Crystal; Symmetry; Case; Theory; Remark; Maximum zone-center phonon frequency (no LO-TO splitting) [1/cm]
Ga4NP2Sb; Pmm2, #25; -; PET-MAD-S 1.6 (machine-learned potential); without LO-TO splitting; 465
TaCoCu2Al4; P4/mmm, #123; -; MACE-MPA-0 (machine-learned potential); "doubtful: it relaxed to a cell whose proportions differ from the given one's by over 8%; without LO-TO splitting"; 322
Ta4Cu; I4/m, #87; -; PBEsol; without LO-TO splitting; 180
Ti2VRuN4; P-6m2, #187; -; HSE06; without LO-TO splitting; 705
C8H8Fe2N8O4S2; P-1, #2; -; HSE06+D3(BJ); "doubtful: a label or description may not fit the structure that was computed; without LO-TO splitting"; 3245
TaMo6; I4/mmm; -; PBEsol; without LO-TO splitting; 269
Ta2HfGe3C6; P3m1; -; MACE-MPA-0 (machine-learned potential); without LO-TO splitting; 596
BaZn2Bi2; P-3m1, #164; -; BEEF-vdW; without LO-TO splitting; 122
PtAuSe2; P2/m, #10; -; MACE-MPA-0 (machine-learned potential); without LO-TO splitting; 234
MnPd8; I4/mmm; -; PBEsol; without LO-TO splitting; 211
MgSn2Bi2; R-3m; -; PBEsol; without LO-TO splitting; 156
C4H12I4N2; P-1, #2; 1.5 GPa; r2SCAN; without LO-TO splitting; 3247
Si2H2Cl4; P21/c, #14; 1 GPa; rVV10; without LO-TO splitting; 2234
C5H6N2S5; P-1, #2; -; r2SCAN+D3(BJ)-ATM; without LO-TO splitting; 3359
AgMnF3; Pm-3m, #221; -; PBEsol; without LO-TO splitting; 452
In7GaAs4Bi4; Pm, #6; -; PET-OMat-S (machine-learned potential); without LO-TO splitting; 194
ZnIn8; I4/mmm, #139; -; SevenNet-l3i5 (machine-learned potential); without LO-TO splitting; 75
Pb4HgO5; I4/m, #87; -; SevenNet-0 (machine-learned potential); without LO-TO splitting; 364
C8H6O4; P-1, #2; 1 GPa; r2SCAN+D3(BJ); without LO-TO splitting; 3261
Fe4Ga5Si3; C2, #5; -; MACE-MPA-0 (machine-learned potential); without LO-TO splitting; 381
SiSn; P-3m1, #164; -; HSE06; without LO-TO splitting; 465
lithium gallium nitride; Ia-3, #206; -2% equibiaxial strain in (110); r2SCAN; without LO-TO splitting; 789
Zr5Mo2; I4/mmm, #139; -; PBEsol; without LO-TO splitting; 261
Ir3Ni; R-3m; -; MACE-MPA-0 (machine-learned potential); without LO-TO splitting; 225